DFT results

an extra Tl atom in OSG (SiCOH) in which one quarter of the bridges are CH2 (net charge 0, mean of per-cell minimum-energy sites) was studied in r²SCAN (remark: the glass is a bond-switching model), where its Bader charge on the Tl atom equals 0.14 e and its spin moment of the whole cell (N↑ − N↓) equals 1 Bohr magnetons. Tl on In's site at the I2 stacking fault on (0001) in InN (P63mc) (charge 0) was studied in r²SCAN, where its thallium Bader net charge at the nearest site to the fault plane equals 1.11 e, its nearest-neighbor distance of Tl on the site nearest the fault plane equals 2.247 Å, its Bader charge of Tl far from the fault equals 1.13 e, its nearest-neighbor distance of Tl far from the fault equals 2.244 Å and its relaxation volume at a bulk-like site far from the fault plane equals 3.7 Å3. Within r²SCAN, an extra Tl atom in organosilicate glass (SiCOH) with two methyl groups to three Si (charge +1, mean over cells) (remark: the glass is a bond-switching model) is found to have a q_Bader(Tl) at the starting point of migration of 0.87 e, a total magnetization at the starting point of the migration path of 0 Bohr magnetons, a nearest-neighbour distance of Tl in the initial state of migration of 2.76 Å and a host strain energy at the start of the migration path of 0.29 eV. Within r²SCAN, Tl solute atom at an Ga lattice site, coherent TB on (111), in GaSb (F-43m) (rotation-type twin, total supercell charge 0) is found to have a thallium Bader net charge at the nearest site to the fault plane of 0.12 e, a nearest-neighbor distance of Tl on the site nearest the fault plane of 2.827 Å, a Bader charge of Tl far from the fault of 0.11 e, a nearest-neighbor distance of Tl far from the fault of 2.824 Å and a relaxation volume at a bulk-like site far from the fault plane of 14.9 Å3.